{"formula": "CoGa(110) on a La2Si2O7(011) substrate", "xc": "r2SCAN+rVV10 with HSE06 band edges", "remark": "this method failed a lab check: a barrier's change between two metals on one substrate", "electron barrier height [eV]": 4.55, "hole barrier height [eV]": 2.40}
{"formula": "Ge/InGaP (In content 25%), pseudomorphic on GaAs(110)", "xc": "HSE06 + SOC", "remark": "this method failed a lab check: barrier for electrons", "conduction band offset (In0.25Ga0.75P relative to Ge) [eV]": 0.233}
{"formula": "Ti2AlN(0001)/NbGa3(112), coincidence cell 2", "xc": "r2SCAN+rVV10", "separation work [J m⁻²]": 4.06, "shortest interatomic distance across the interface [angstrom]": 2.58, "work function of Ti2AlN minus that of NbGa3 [eV]": 0.564}
{"formula": "F-43m InAs(110) on Fm-3m Cs2SnCl6(110)", "xc": "r2SCAN+rVV10 with HSE06 band edges", "valence band offset (InAs relative to Cs2SnCl6) [eV]": 3.19, "conduction band offset (InAs relative to Cs2SnCl6) [eV]": -0.443}
{"formula": "Y2SiO5(10-1)/TaON(11-1)", "xc": "r2SCAN+rVV10", "separation work [J m⁻²]": 1.76, "shortest interatomic distance across the interface [angstrom]": 2.07, "interfacial dipole energy [eV]": -2.07}
{"formula": "Rh2Si", "sg": "Pnma, No. 62", "xc": "r²SCAN", "G-modulus [GPa]": 81, "E-modulus [GPa]": 218}
{"formula": "interface between NbSi2 and CdSe(10-10)", "xc": "r2SCAN with HSE06 band edges", "remark": "this method failed a lab check: a barrier's change between two contacts on one III–V crystal; this method failed a lab check: a barrier's change between two nitrides or other such compounds on Si or Ge", "electron barrier height [eV]": 0.245, "hole barrier height [eV]": 1.17}
{"formula": "InGaSb2(100) [zincblende (110)]/BaF2(110) interface", "xc": "r2SCAN+rVV10 with HSE06 band edges", "valence band offset (InGaSb2 relative to BaF2) [eV]": 6.30, "conduction band offset (InGaSb2 relative to BaF2) [eV]": -2.42}